Calculated properties

Q: What does PET-OMat-S (machine-learned potential) give for La5Te [P4/mmm]?
A: The ΔHf is -0.42 eV per atom.

Task: estimate the r2SCAN result for Sc2InAlN4 [P4mm].
Answer: ΔHf -1.33 eV per atom

Task: estimate the RPA@r²SCAN result for HgGeF6 [R-3].
Answer: ΔHf -2.18 eV per atom

Task: estimate the HSE06 result for CuGa3P2S2 [P-4m2].
Answer: ΔHf -0.61 eV per atom